Task: estimate the r2SCAN+rVV10 result for the reaction H* + H* → H2(g) (recombinative desorption) at the two atoms of one dimer (Si-H and Si-H) on hydrogen-covered silicon (001)-2×1 surface with a single tin atom in the nearest like top-layer site without a bond to the reaction site (periodic surface cell, 2.36 nm²) (remark: this method missed its lab check on barriers).
Answer: forward reaction barrier, Ea,fwd 2.68 eV and reverse barrier from the adsorbed products 0.52 eV

Task: estimate the scalar-relativistic r2SCAN result for the isolated neutral Sc–Mo diatomic system (lowest-energy state found, zero impact parameter, as a function of c.m. collision energy) (remark: not checked against measurements).
Answer: r_min(E = 1000 eV) 0.575 Å and r_min(E = 3000 eV) 0.3949 Å

Task: estimate the transition-state theory on HSE06-D3(BJ)//r2SCAN+rVV10 result for the reaction Si-H* + AsH3 → Si-AsH2* + H2 on dimerized (100) face of Si₀.₅Ge₀.₅ (2×1 reconstruction, every dimer atom singly H-terminated) (10 Pa gas pressure, 1.22 nm² cell) (remark: r2SCAN+rVV10 missed its lab check on sticking probabilities; one random arrangement of the alloy; with estimated vibrations).
Answer: log10 of the site-normalised net rate (s⁻¹) at 150 °C, parallel reactions not considered -18.9, log10 of the site-normalised net rate (s⁻¹) at 250 °C, parallel reactions not considered -15.0, log10 of the site-normalised net rate (s⁻¹) at 350 °C, parallel reactions not considered -12.3 and log10 of the site-normalised net rate (s⁻¹) at 450 °C, parallel reactions not considered -10.3

Q: What does optB86b-vdW on r2SCAN geometries give for Ta at the Mo position in dimolybdenum nitride in I4₁/amd, #141 (remark: not checked against measurements; the host's order may not be its lowest; the perfect host can distort, which makes this less sure)?
A: The Ta impurity formation energy, referenced to bulk Ta and bulk Mo is -1.07 eV.

Task: estimate the ωB97M-V//ωB97X-D3(BJ) result for the gas-phase ion-pair formation e⁻ + GaMe2(Me-amd) → GaMe2⁺ + Me-amd⁻ + e⁻ (Me-amd: N,N'-dimethylacetamidinato) (remark: not checked against measurements).
Answer: Eth (thermochemical, 0 K) 8.35 eV

Task: estimate the CCSD(T)//ωB97X-D3(BJ) result for the gas-phase dissociation SiMe3(OEt) → SiMe3 + OEt (remark: not checked against measurements; a structure keeps a stray imaginary mode).
Answer: BDE at 0 K 5.11 eV

Q: What does LC-ωPBE-D3(BJ)/SMD//B3LYP-D4 give for the aqueous cleavage of the Si-O bond of Si(OSi(OH)3)2F-OSi(OH)3 (a cluster model of SiO2) by F⁻ (associative attack at 1 molar etchant, with 3 more water molecules included explicitly) (remark: this method missed its lab check)?
A: The Gibbs free energy barrier at 25 °C (largest rise from the reactants or any preceding minimum) is 74.8 kJ/mol and the log10(k_Eyring/s⁻¹) per bond at 25 °C with 1 mol/L etchant is -0.3.

Task: estimate the r²SCAN result for Li at the Ni position in nickel monoaluminide in Pm3̄m, #221.
Answer: Bader charge on Li 0.81 e, local magnetic moment on Li 0.0 μ_B, relaxation volume ΔV_rel 2.5 Å^3, shortest Li-Al interatomic distance 2.52 Å and shortest Li-Ni interatomic distance 2.86 Å